Simulation summary

When the reaction Ni(CH3CH(CH2)NCHCHNCH(CH3)CH3)(iPr-dad)* → Ni(iPr-dad)* + CH3CH(CH2)NCHCHNCH(CH3)CH3* on Ni-terminated δ-Ni2Si(100) (axes b < a < c) (iPr-dad: 1,4-diisopropyl-1,4-diazabutadiene) is calculated with harmonic transition-state theory on r2SCAN+rVV10//rev-vdW-DF2 (remark: the same calculation in rev-vdW-DF2 missed its lab check on barriers; the barrier may be too low, as DFT didn't follow the whole path), the decadic logarithm of the forward rate coefficient in s⁻¹ at 200 °C is 9.0, the decadic logarithm of the forward rate coefficient in s⁻¹ at 300 °C is 9.8, the decadic logarithm of the forward rate coefficient in s⁻¹ at 400 °C is 10.4 and the common logarithm of the rate constant of the back reaction in s⁻¹ per site, at 300 °C and unit coverages is 1.6.

We ran harmonic transition-state theory on rev-vdW-DF2 on the reaction SiClI3* → SiClI2* + I* on Si-terminated hexagonal MoSi2(10-11) (remark: this method missed its lab check on barriers; the saddle has no imaginary mode on a rigid slab) and found that its decadic logarithm of the forward rate coefficient in s⁻¹ at 200 °C is 9.7, its decadic logarithm of the forward rate coefficient in s⁻¹ at 300 °C is 10.2, its decadic logarithm of the forward rate coefficient in s⁻¹ at 400 °C is 10.6 and its log10 γ at 300 °C, γ = reaction probability per gas-surface collision is -1.4.